compound; symmetry; theory; E_form [eV/atom]
Ag3 Hg2; C2/m, No. 12; r²SCAN; 0.0